DFT results

Q: What does r2SCAN meta-GGA give for a Ga atom (bonded to 4 O; 2.64 Å from the defect) at interstitial H (charge +1; as a hydroxyl; nearest metals Ga at 2.4 Å, Ga at 2.5 Å, Ga at 2.5 Å, Ga at 2.6 Å and Zn at 2.8 Å) in a-InGaZnO<sub>4</sub> at a low density of 5.24 g/cm³ (remark: not checked against measurements; a learned potential made the glass; without the cell's charged background, about 0.2 eV higher per unit of positive charge; with the core hole its sign may differ)?
A: The Ga 1s binding energy shift in the initial-state approximation, relative to the Ga mean in the pristine film is 0.13 eV and the defect-induced initial-state shift in the Ga 1s binding energy of the same atom is 0.21 eV.

Task: estimate the r2SCAN meta-GGA result for a Ga atom (bonded to 4 O; 3.89 Å from the defect) at an O vacancy holding one H (charge +1; as H on metal; the missing O was bonded to 3 Ga; nearest metals Ga at 1.9 Å, Ga at 2.2 Å, Ga at 2.3 Å, Ga at 3.3 Å and Ga at 3.7 Å) in non-crystalline Ga<sub>2</sub>O<sub>3</sub> (remark: not checked against measurements; a learned potential made the glass; without the cell's charged background, about 0.2 eV higher per unit of positive charge; with the core hole its sign may differ).
Answer: Ga 1s binding energy shift in the initial-state approximation, relative to the Ga mean in the pristine film -0.04 eV and defect-induced initial-state shift in the Ga 1s binding energy of the same atom 0.06 eV